Task: estimate the DFT (PBE) result for zincite (zinc oxide) (remark: doubtful).
Answer: εs 11.1
When it is measured, the static permittivity is 8.8 (298 K).

Q: What does DFT (PBEsol) give for zinc metastannate (C2/m, #12)?
A: The V/N is 12.3 Å³ per atom.